Q: What does r2SCAN+rVV10 give for KNaSrCl4 (Imma)?
A: The hole mass (along b) is 3.6 m_e and the hole mass (along c) is 6.6 m_e.

Q: What does r2SCAN+rVV10 give for K4CeU3S8 (R-3m)?
A: The formation energy is -1.87 eV/atom.